bare amorphous Al2O3, surface Al atom (bonded to 3 O, and to Ru of the adsorbate; 0.5 Å below the adsorbate-free surface's top heavy atom) beside intact adsorbed RuCp2, coverage 0.90 per nm² by PBEsol ΔSCF on r²SCAN+rVV10 geometries (remark: its lab check passed, but had no case like this; one small patch, and a learned potential made the glass; its calibration, in a metal, may not carry over; a bond of the surface opens) => Al 2p3/2 core ionization energy (relative to the vacuum level of the surface with no adsorbate, calibrated using one experimental peak) 80.00 eV
clean rutile TiO2(110), Al atom (in C2H6Al; bonded to 2 C, and to 2 O of the surface) of the adsorbed product of the step AlMe3 → AlMe2* + Me*, coverage 0.87 per nm² by HSE06 ΔSCF on r²SCAN+rVV10 geometries (remark: its lab check passed, but had no case like this; its calibration, in a metal, may not carry over; the product may have lower forms) => Al 2p3/2 core ionization energy (relative to the vacuum level of the surface with no adsorbate, calibrated using one experimental peak) 78.48 eV
fluorinated wurtzite ZnO(10-10) slab, 11.9 F per nm², Al atom (in C2H6Al; bonded to 2 C, and to F and O of the surface) of reacted AlMe2Cl (split into C2H6Al (on F, O and Zn) and Cl (on Zn)), coverage 0.75 per nm² by HSE06 ΔSCF on r²SCAN+rVV10 geometries (remark: its lab check passed, but had no case like this; the surface is metastable, as it has a lower form; its calibration, in a metal, may not carry over; other products may be lower) => Al 2p3/2 core ionization energy (relative to the vacuum level of the surface with no adsorbate, calibrated using one experimental peak) 80.05 eV
TiN(111) with a full NH adlayer extending the nitrogen sublattice, Al atom (bonded to 3 C, and to N of the surface) of intact adsorbed AlEt3, coverage 1.08 per nm² by PBEsol ΔSCF on r²SCAN+rVV10 geometries (remark: its lab check passed, but had no case like this; an idealized termination; its calibration, in a metal, may not carry over; the hole is probably overscreened in this small cell) => Al 2p3/2 core-level binding energy (CLBE, Fermi-level reference, aligned to one measured peak) 72.40 eV
(0001)-oriented β-Si3N4 with 6.0 F per nm² and 6.0 NH per nm², Al atom (in C4H10Al; bonded to 2 C, and to 2 F of the surface) of reacted AlEt3 (split into C4H10AlF (with F from the slab, on F) and C2H5 (on Si)), coverage 0.67 per nm² by PBEsol ΔSCF on r²SCAN+rVV10 geometries (remark: its lab check passed, but had no case like this; its calibration, in a metal, may not carry over; other products may be lower) => Al 2p3/2 core ionization energy (relative to the vacuum level of the surface with no adsorbate, calibrated using one experimental peak) 78.75 eV
AlN(10-10) with one OH on each surface Al atom and one H on each surface N atom, Al atom (bonded to 3 C, and to O of the surface) of intact adsorbed AlMe3, coverage 1.08 per nm² by HSE06 ΔSCF on r²SCAN+rVV10 geometries (remark: its lab check passed, but had no case like this; the surface is metastable, as it has a lower form; its calibration, in a metal, may not carry over) => Al 2p3/2 core ionization energy (relative to the vacuum level of the surface with no adsorbate, calibrated using one experimental peak) 76.84 eV
clean Al(111), surface Al atom (bonded to 9 Al, and to W of the adsorbate; 0.2 Å above the adsorbate-free surface's top heavy atom) beside the adsorbed product of the step W(CO)5* → W(CO)4* + CO* (earlier: W(CO)6 dissociates at its bond to CO), coverage 0.91 per nm² by r²SCAN ΔSCF on r²SCAN+rVV10 geometries (remark: its lab check passed, but had no case like this; the product may have lower forms) => Al 2p3/2 core-level binding energy (CLBE, Fermi-level reference, aligned to one measured peak) 72.75 eV, Al 2p3/2 binding energy shift relative to the substrate peak 0.10 eV, initial-state contribution to the Al 2p3/2 core-level shift relative to the substrate peak 0.21 eV, Al 2p3/2 final-state shift vs. the substrate line -0.11 eV
Ge(100)-(2×1):H with H–Ge–Ge–H dimers, Al atom (in C4H10AlO; bonded to O and C, and to Ge of the surface) of the adsorbed product of the step Ge-H* + AlMe2(OiPr) → Ge-AlMe(OiPr)* + CH4, coverage 0.78 per nm² by HSE06 ΔSCF on r²SCAN+rVV10 geometries (remark: its lab check passed, but had no case like this; its calibration, in a metal, may not carry over; the product may have lower forms) => Al 2p3/2 core ionization energy (relative to the vacuum level of the surface with no adsorbate, calibrated using one experimental peak) 78.13 eV
clean Mo(110), Al atom (in C2H6Al; bonded to 2 C, and to 3 Mo of the surface) of the adsorbed product of the step AlHMe2 → AlMe2* + H*, coverage 0.89 per nm² by PBEsol ΔSCF on r²SCAN+rVV10 geometries (remark: its lab check passed, but had no case like this; its calibration, in a metal, may not carry over; the product may have lower forms) => Al 2p3/2 core-level binding energy (CLBE, Fermi-level reference, aligned to one measured peak) 72.30 eV
pristine NiAl (110) facet, surface Al atom (bonded to 6 Ni and 4 Al, and to Cl and W of the adsorbate; 0.1 Å above the adsorbate-free surface's top heavy atom) beside intact adsorbed WCl6, coverage 1.08 per nm² by r²SCAN ΔSCF on r²SCAN+rVV10 geometries (remark: its lab check passed, but had no case like this; partly dissociated, with a bond stretched by over 18%; may be in another magnetic state; its calibration, in a metal, may not carry over; at best metastable, as a reacted form is lower) => Al 2p3/2 core-level binding energy (CLBE, Fermi-level reference, aligned to one measured peak) 72.81 eV
GaAs(110) with one OH on each surface Ga atom and one H on each surface As atom, Al atom (in C2H6Al; bonded to 2 C, and to 2 O of the surface) of the adsorbed product of the step O-H* + AlMe3 → O-AlMe2* + CH4, coverage 0.74 per nm² by PBEsol ΔSCF on r²SCAN+rVV10 geometries (remark: its lab check passed, but had no case like this; the surface is metastable, as it has a lower form; its calibration, in a metal, may not carry over; the product may have lower forms) => Al 2p3/2 core ionization energy (relative to the vacuum level of the surface with no adsorbate, calibrated using one experimental peak) 77.05 eV